(111)-oriented Pd surface [Fm-3m], 6.7-Å-thick slab by PBE => γ_surf 1.4 J m⁻² [lab value: Pd (fcc, Fm-3m): mean surface energy 2.1 J/m²]
(001)-oriented PtPd2 surface [I4/mmm], 11.9-Å-thick slab by PBEsol => vacuum work function 5.2 eV
Ce2ZrS6 [P-3m1], neutral Ce-on-Zr antisite, 36-atom cell, from the pure elements by MACE-MPA-0 (machine-learned potential) => E_form -1.2 eV
(010)-oriented PtNiSi2 surface [Pmc2_1], 5.9-Å-thick slab by PBE => vacuum work function 4.7 eV
(010)-oriented TiTaCoAl3 surface [Amm2], 5.6-Å-thick slab by MACE-MPA-0 (machine-learned potential) => γ_surf 1.8 J m⁻²
B2 LiHg, neutral mercury vacancy, supercell size: 32 atoms by PBEsol => density of states within about 0.4 eV of the Fermi energy 0.314 states/eV per atom
cubic SrTiO3, neutral oxygen vacancy, supercell size: 40 atoms by r2SCAN => mean radial shift ⟨Δr⟩ of the defect's first neighbours (negative if inward) 0.081 angstrom, largest displacement magnitude among host-lattice atoms 0.106 angstrom
RuCuAl4 [I422], (100) surface, 12.0 Å film by PBE => vacuum work function 4.1 eV
Zr2N2O, film with its surfaces parallel to the (001) planes, slab thickness of about 8 Å, surface indexed in the ordered cell by PBEsol => electron affinity 3.7 eV
ZrTi2N3 [I4/mmm], molybdenum on the zirconium site, 1 out of 5 by SCAN (remark: doubtful: it includes the strain energy of another functional's geometry) => substitution energy 3.1 eV
ordered LiTa0.5Nb0.5O3 [Fm-3m] by MS2 => electron effective mass m* 0.42 m_e
CrOCl, tin on the chromium site in a sheet, 1 out of 8 by PBEsol (remark: doubtful) => ionization energy 5.6 eV
zinc-blende InP [F-43m] by PBE+D3(BJ) => calculated band gap E_g 0.6 eV [lab value: band gap 1.35 eV (300 K)]
Th8Cd3Cu [P422] by r²SCAN+SOC (remark: doubtful: it includes the strain energy of another functional's geometry) => formation energy referenced to the I4/mcm phases of Th2Cu and Th2Cd 19.46 meV per atom
(010)-oriented ordered Ga0.4Al0.6P0.4As0.6 surface [Cm], 5.9-Å-thick slab by SCAN (remark: doubtful: it includes the strain energy of another functional's geometry) => γ_surf 0.9 J m⁻²
Hf2InC MAX phase, oxygen on the carbon site, 1 out of 8 by r2SCAN => substitution energy -2.5 eV
ordered W0.5Mo0.5Te2 [P-6m2] by LDA => calculated maximum bandgap in the neighbourhood of the Fermi energy 0.724 eV, calculated energy gap between occupied and unoccupied states 0.724 eV
(110)-oriented chalcopyrite MgSiAs2 surface [I-42d], 10.5-Å-thick slab by r2SCAN (remark: doubtful: it includes the strain energy of another functional's geometry) => γ_surf 0.8 J m⁻²
(11-20)-oriented NbS surface [P-6m2], 8.2-Å-thick slab by PBEsol => vacuum work function 4.1 eV
(001)-oriented HfTa2C3 surface [I4/mmm], 20.2-Å-thick slab by rev-vdW-DF2 => vacuum work function 3.8 eV
TaMoN2 [P-6] by PBEsol => elastic stiffness constant C33 592.1 GPa, elastic stiffness constant C44 131.2 GPa, ν_VRH 0.337
ordered GaSe0.5S0.5 [R3m], ultrathin sheet, 2 monolayers by PBE+D3(BJ) => energy of cleavage 0.3 J m⁻²
(100)-oriented TiMoGe2Si2 surface [C2], 8.4-Å-thick slab by r2SCAN (remark: doubtful: it includes the strain energy of another functional's geometry) => γ_surf 1.6 J m⁻²
HfZr2N3 [I4/mmm], neutral hydrogen interstitial, 30-atom simulation cell, with respect to the elemental phases by r2SCAN (remark: doubtful: it includes the strain energy of another functional's geometry) => E_form 1.4 eV
MnCo3 [Pmmm], (110) surface, 8.1 Å film by vdW-DF => net spin moment 2.0 μB/atom
ZrO2, film with its surfaces parallel to the (001) planes, ~14 Å thick by vdW-DF-cx => ionization energy 5.7 eV
(11-20)-oriented Ga2NP surface [P3m1], 5.3-Å-thick slab by PBE => electron affinity 4.3 eV
ordered Ga0.2Al0.8P0.6As0.4 [Imm2] by PBE0@PBE => calculated direct band gap 2.779 eV
(110)-oriented CoNiSi2 surface [P4/mmm], 7.8-Å-thick slab by PBE => calculated band gap E_g 0.0 eV
(010)-oriented CdBiO2Br surface [P2_1/m], 6.3-Å-thick slab by HSE06 => calculated direct band gap 4.087 eV
Zr2TiN3 [P2/m] by PET-OMAD-S (machine-learned potential) => G_H 135.7 GPa, isotropic Young's modulus in the Voigt–Reuss–Hill (VRH) scheme 343.6 GPa, ν_VRH 0.267
ordered InAl0.5Ga0.5O3 [R3] by PBEsol => electron effective mass m* 0.23 m_e